At the B2GP-PLYP-D3(BJ)//ωB97X-D3(BJ) level, the gas-phase dissociative ionization e⁻ + CuH(hfac) → CuH⁺ + hfac + 2 e⁻ (hfac: hexafluoroacetylacetonato) (remark: not checked against measurements) shows a thermochemical threshold E_th(0 K) of 12.39 eV.

At the r2SCAN-D4/SMD//B3LYP-D4 level, the aqueous cleavage of the Si-O bond of Si(OH)2-O in the ring Si(OH)2O(SiH2O)3 (a cluster model of SiO2) by water (helped by H3PO4) (3 further explicit waters, etchant at 1 mol/L, associative path) (remark: this method missed its lab check) shows a ΔG of the reactant complex vs. separated reactants (25 °C) of 16.5 kJ/mol, a Gibbs energy change from the separated reactants to the first intermediate (adduct) at 25 °C of 84.4 kJ/mol, a Gibbs free energy of the second intermediate (adduct) relative to the separated reactants at 25 °C of 84.0 kJ/mol, a TS3 free energy vs. free reactants (Si-O bond rupture, 25 °C) of 86.1 kJ/mol and a free energy of the product complex with respect to the isolated reactants at 25 °C of 16.6 kJ/mol.

According to r2SCAN+rVV10, the reaction O-H* + Si2H6 → O-SiH2(SiH3)* + H2 on methylated a-SiO2 slab modeling SiOCH, bearing 2.8 Si-CH3 groups and 1.4 OH groups per nm² (1.45 nm² cell) (remark: one patch of a glass that a learned potential made; the slab may have a lower form) has a r(Si–O) for the bond formed, product structure of 1.65 Å.

At the ωB97M-V//r2SCAN+rVV10 level, the reaction Ga* + 3 F* + 3 Sn(acac)2(g) → Ga(acac)3(g) + 3 SnF(acac)(g) at the added Ga atom (originally bonded to 6 F) on GaF3(01-12) with one added GaF3 unit (2.01 nm² cell) (remark: r2SCAN+rVV10 missed its lab check on which materials etch) shows an overall reaction energy per atom removed of 0.98 eV.

According to transition-state theory on PBE0-D3(BJ)//ωB97M-V, the gas-phase reaction Bi(iPr)3 → BiH(iPr)2 + propene (remark: not checked against measurements) has a log10 k∞ (s⁻¹) at 200 °C of -9.9, a log10 k∞ (s⁻¹) at 300 °C of -5.8 and a log10 k∞ (s⁻¹) at 400 °C of -2.9.

At the r2SCAN+rVV10 level, one Ar atom in Nb2O5 in the amorphous state (at one cell's bottleneck, in a ring of 6 Nb and 6 O atoms, centred 2.04 Å from the nearest atom of the undisturbed glass, closest contact Ar to O 2.71 Å) (remark: not checked against measurements; a learned potential made the glass; bonds of the glass change) shows a permeation energy barrier ΔE_perm (top of the easiest pathway through the glass, with the free gas as zero) of 0.87 eV, an activation energy for diffusion, from the most stable site to the top of the easiest path through the glass of 1.16 eV and a zero-point energy correction to the permeation barrier of 0.03 eV.

At the HSE06 on r2SCAN geometries level, an In atom (bonded to 5 O; 3.78 Å from the defect) at an O vacancy holding one H (charge +1; as H on metal; the missing O was bonded to 3 In and 1 Ga; nearest metals In at 2.2 Å, In at 2.3 Å, Zn at 2.8 Å, In at 2.8 Å and Ga at 3.3 Å) in a-In–Ga–Zn–O with cation ratio In:Ga:Zn = 4:1:1 (remark: such values missed their lab check, which had only other elements; a learned potential made the glass) shows a C_Q(¹¹⁵In) of -165 MHz.

At the LAK on r2SCAN geometries level, an In atom (bonded to 5 O; 3.58 Å from the defect) at an O vacancy holding one H (charge +1; as H on metal; the missing O was bonded to 1 In, 2 Ga and 1 Zn; nearest metals Ga at 1.8 Å, Zn at 2.0 Å, Ga at 2.3 Å, In at 2.6 Å and In at 3.3 Å) in amorphous In-Ga-Zn oxide (In:Ga:Zn = 2:1:3) (remark: such values missed their lab check, which had only other elements; a learned potential made the glass) shows a C_Q(¹¹⁵In) of 173 MHz.

At the HSE06 (relaxed in HSE06) level, oxygen vacancy (V_O) in amorphous InGaZnO4 quenched at 270 K/ps (168-atom sample no. 8, Fermi level at the conduction band minimum, against ½O2) (remark: a learned potential made the glass; not checked against measurements; corrected for the glass's own relaxation) shows a lowest defect formation energy over all sites, charge state +2 of 2.51 eV.

According to r2SCAN+rVV10, one Rh atom on free-standing monolayer 1T-PtSe2 with one Se vacancy in the upper face (where it lands from above) (remark: this method missed its lab check) has a height relative to the layer mid-plane (negative below) of 1.31 Å.

According to PBEsol on HSE06 geometries, N on O's site in monoclinic ZrO2 [P21/c] (charge 0, spin 1/2, on the O site with 3 Zr at a mean 2.09 Å, about C1 symmetry, nucleus: Zr with 6 O at 2.07 to 2.28 Å and 1 N at 2.12 Å, 2.12 Å from the atom with the most spin) (remark: this charge is never the stable one; the isotropic part lacks core polarization) has a ⁹¹Zr anisotropic hyperfine coupling constant b (A∥ = a + 2b) of -1.67 MHz.

At the LAK on r2SCAN geometries level, an In atom (bonded to 5 O; 3.07 Å from the defect) at interstitial H (charge +1; as a hydroxyl; nearest metals Ga at 2.4 Å, Ga at 2.4 Å, Zn at 2.4 Å, Ga at 2.7 Å and Zn at 2.9 Å) in a-In–Ga–Zn–O with cation ratio In:Ga:Zn = 1:2:1 (remark: such values missed their lab check, which had only other elements; a learned potential made the glass) shows a C_Q(¹¹⁵In) of -245 MHz.

According to r2SCAN-D4//PBE0-D3(BJ), the gas-phase reaction CoCp(C2H4)2 + H2 → CoH(C2H4)2 + CpH (remark: not checked against measurements; the products need a change of spin; oxidative addition wasn't searched) has a one-step activation enthalpy at 298 K relative to the separated reactants of 192.2 kJ/mol.

At the rev-vdW-DF2 level, the decomposition of chemisorbed or physisorbed Al(CH3)2F to surface-bound Al(CH3)2 and F on Al/Co-terminated CoAl(110) shows a breaking Al-F bond distance at the TS of 2.72 Å, a ν‡ (magnitude of the imaginary frequency, fixed slab) of 73 cm^-1, a q_ads(TS), net Bader charge of -0.27 e and a ZPE correction to E_a,fwd of -0.02 eV.

According to rev-vdW-DF2//r2SCAN+rVV10, the reaction Si-H* + GaEt3 → Si-GaEt2* + C2H6 (ligand exchange on a hydrogen-ended surface) on H-terminated Si(100)-(2×1) with one H per dimer atom (1.18 nm² cell) (remark: not checked against measurements) has a binding energy of the reactant to the surface (negative if bound) of -0.65 eV, an energy of the separated products relative to the separated reactants of -1.09 eV, a net energy change for adsorption plus surface reaction, starting from separated reactants and excluding product desorption of -1.30 eV and a ΔE_des (gaseous product) of 0.21 eV.

At the LC-ωPBE-D3(BJ)/SMD//B3LYP-D4 level, the aqueous-phase reaction of HO2⁻ with the silicon cluster model Si(SiH3)F2-SiH3 that breaks the Si–Si bond but not the O–O bond (3 further explicit waters, etchant at 1 mol/L, associative path) (remark: this method missed its lab check; rough, as its top isn't a saddle) shows a Gibbs free energy barrier at 25 °C (largest rise from the reactants or any preceding minimum, including off-path minima) of 74.7 kJ/mol and a log10 of the Eyring rate constant per bond (s⁻¹) at 25 °C and 1 M etchant of -0.3.